We ran hybrid DFT (HSE06) on an O vacancy with added 2 F near the interface of amorphous Al2O3 on amorphous In3GaZn2O8 (5.2 Å into the amorphous Al2O3 from interface 1) (remark: one site in one model; shallow levels aren't counted) and found that its charge state stable throughout the band gap of amorphous In3GaZn2O8 is 0.00 e.